Calculated properties

DFT (r2SCAN) gives Mn3RhAs4 (P2/m) a resistivity–mean free path product along the worst axis of 20.8 ×10⁻¹⁶ Ω m² and a current spin polarization of 83 %.